Q: What does DFT (r2SCAN) give for La5Sc4Si4 (space group I4/m, tetragonal)?
A: The resistivity times mean free path along worst axis is 97.3 ×10⁻¹⁶ Ω m².

Task: estimate the DFT (r2SCAN) result for La2Fe2Ge2N (space group C2/m).
Answer: resistivity times mean free path along worst axis 54.3 ×10⁻¹⁶ Ω m²

Task: estimate the DFT (r2SCAN) result for Zn8Ga6Al (space group R-3, rhombohedral).
Answer: resistivity times mean free path along worst axis 13.7 ×10⁻¹⁶ Ω m²

Task: estimate the DFT (r2SCAN) result for Co4Pt (space group Imma).
Answer: resistivity times mean free path along worst axis 15.7 ×10⁻¹⁶ Ω m² and spin polarisation of current 72 %

Task: estimate the r2SCAN+rVV10 result for Tl3HgSe2 (space group C2/m).
Answer: resistivity times mean free path along worst axis 45.2 ×10⁻¹⁶ Ω m²

Q: What does DFT (r2SCAN) give for Hf3VZn8 (space group R3m, rhombohedral)?
A: The resistivity times mean free path along worst axis is 39.8 ×10⁻¹⁶ Ω m² and the spin polarisation of current is -35 %.

Task: estimate the DFT (r2SCAN) result for Sr3Ag3Zn (space group C2/m, monoclinic).
Answer: resistivity times mean free path along worst axis 38.2 ×10⁻¹⁶ Ω m²

Task: estimate the DFT (r2SCAN) result for La2Ni3AuSi4 (space group P-4m2, tetragonal).
Answer: resistivity times mean free path along worst axis 26.2 ×10⁻¹⁶ Ω m²

Q: What does DFT (r2SCAN) give for NiIr4 (space group R-3m, rhombohedral)?
A: The resistivity times mean free path along worst axis is 5.92 ×10⁻¹⁶ Ω m² and the spin polarisation of current is 1 %.

Q: What does DFT (r2SCAN) give for FeIr3 (space group Imm2, orthorhombic)?
A: The resistivity times mean free path along worst axis is 17.2 ×10⁻¹⁶ Ω m².

Q: What does DFT (r2SCAN) give for La4AuC (space group C2/c, monoclinic)?
A: The resistivity times mean free path along worst axis is 31.5 ×10⁻¹⁶ Ω m².

Q: What does DFT (r2SCAN) give for Hf3Se (space group I-4)?
A: The resistivity times mean free path along worst axis is 40.0 ×10⁻¹⁶ Ω m².

Task: estimate the DFT (r2SCAN) result for TiIrSn (space group Pnma, orthorhombic).
Answer: resistivity times mean free path along worst axis 22.3 ×10⁻¹⁶ Ω m²

Task: estimate the DFT (r2SCAN) result for ordered CaMg0.5Zn1.5Ga2 (space group P-4m2, tetragonal).
Answer: resistivity times mean free path along worst axis 16.3 ×10⁻¹⁶ Ω m²

Q: What does DFT (r2SCAN) give for Y3Cu3Si (space group C2/m, monoclinic)?
A: The resistivity times mean free path along worst axis is 38.8 ×10⁻¹⁶ Ω m².

Task: estimate the DFT (r2SCAN) result for PdAuGa4 (space group I4_1/amd, tetragonal).
Answer: resistivity times mean free path along worst axis 10.5 ×10⁻¹⁶ Ω m²